First-principles data

Task: estimate the PET-OMAD-S (machine-learned potential) result for AgCuGeHgSe4 in I-4, no. 82.
Answer: mean atomic volume 24.2 Å3/atom

Q: What does DFT-r2SCAN give for Cl4Li2Mg in Cmmm, no. 65?
A: The mean atomic volume is 19.5 Å3/atom.

Task: estimate the MS0 result for InGaAl4P6 in P3m1 (-3% biaxial strain in the (0001) plane).
Answer: mean atomic volume 20.4 Å3/atom

Q: What does DFT-PBEsol give for GeK2Mg3P4 in C222, no. 21?
A: The formation energy from the elements is -0.50 eV atom⁻¹.